Within DFT (PBEsol), a Cd atom occupying an In lattice site (Cd_In) in RhPdIn2 (P4/mmm) (1 in 16) is found to have a substitution energy of 0.09 eV.